First-principles data

formula	space group	case	functional	surface energy [J/m2]
Fe3Pd2Pt	#65	(0 1 0) slab, top layer FePd, then FePt	r2SCAN	1.99
La10Si8O3	#191	(10-10) slab, top layer half a layer of La2O2, then La	r2SCAN	0.90